Calculations on tetragonal BaPbZr2O6 in I4mm (+0.8% biaxial strain in the (001) plane) with PBEsol yield an effective mass of electrons of 0.58 m_e. With LDA, we obtain for tetragonal ZnSn3O4 in P4mm an effective mass of electrons of 0.52 m_e. Calculations on α-GeSe in Pnma (-1.5% uniaxial strain along [001]) with LDA (remark: doubtful: the gap is so narrow that the bands may be inverted) yield an effective mass of electrons of 0.18 m_e. Calculations on orthorhombic Ga3AlSb4 in Pmm2 with PBEsol (remark: doubtful: the gap is so narrow that the bands may be inverted) yield an effective mass of electrons of 0.02 m_e. Calculations on MgTiO3 in P4mm with mBJ (remark: doubtful) yield an effective mass of electrons of 1.42 m_e. Calculations on trigonal ZrSn3S4Se4 in P3m1 (+2.4% biaxial strain in the (0001) plane, other dimensions held) with optB86b-vdW yield an effective mass of electrons of 0.53 m_e. With RPBE, we obtain for monoclinic AuCrO2 in C2/m an effective mass of electrons of 0.79 m_e. With PBE, we obtain for tetragonal HfZrGeSiO8 in I-4 (+1.6% biaxial strain in the (001) plane) an effective mass of electrons of 1.67 m_e. Calculations on SiO2 in P6422 with PBEsol yield an effective mass of electrons of 0.52 m_e. Experimentally, SiO2 (amorphous) has an electron mass of 0.5 m_e (film, tunnelling effective mass, thermally grown thin oxide, Fowler-Nordheim tunnelling). With PBE, we obtain for tetragonal BaPbSn2O6 in P4/mmm (-3% uniaxial strain along [110]) an effective mass of electrons of 0.21 m_e. Calculations on 24R-SiC (+1% biaxial strain in the (0001) plane, other dimensions held) with GFN1-xTB (tight binding) yield an effective mass of electrons of 0.59 m_e. In experiments on unstrained SiC (phase not stated), the electron mass is 0.6 m_e (mean value). With PBE, we obtain for alpha-Si3N4 in P31c (+2.4% biaxial strain in the (11-20) plane, other dimensions held) an effective mass of electrons of 0.39 m_e. Experimentally, Si3N4 (amorphous) has an electron mass of 0.5 m_e (film, approximate value). With PBEsol, we obtain for tetragonal ScInN2 in P4/mmm an effective mass of electrons of 0.09 m_e. With LDA, we obtain for monoclinic Li6F5Br in P2/m an effective mass of electrons of 0.72 m_e. With PBE, we obtain for rhombohedral LuScO3 in R3m (on the lattice of InScO3) an effective mass of electrons of 0.88 m_e. Calculations on spinel MnGa2O4 with PBEsol yield an effective mass of electrons of 0.27 m_e.